First-principles data

clean Pd(111), surface Pd atom (bonded to 9 Pd, and to C of the adsorbate; level with the adsorbate-free surface's top heavy atom; Pd-Pd 2.67 to 2.89 Å, Pd-adsorbate C 2.07 Å) beside intact adsorbed Ru(EtCp)2, coverage 0.95 per nm² by RPBE ΔSCF on r²SCAN+rVV10 geometries (remark: its lab check passed, but had no case like this; partly dissociated, with a bond stretched by over 18%) => core-level Pd 3d5/2 binding energy (from the Fermi level, calibrated to one measured line) 335.73 eV, core-level Pd 3d5/2 binding-energy shift (relative to the substrate's own line) 0.64 eV